Computed values

When a single zirconium atom substituted into the copper lattice 4.1 Å beneath the (111) face is calculated with rev-vdW-DF2, the height of Zr relative to the top atomic plane of the clean surface is -4.03 angstrom, the off-site displacement of Zr is 0.12 angstrom, the nearest Zr–Cu separation is 2.60 angstrom, the Bader effective charge of Zr is 1.35 e and the Δr_max (host atoms) is 0.21 angstrom.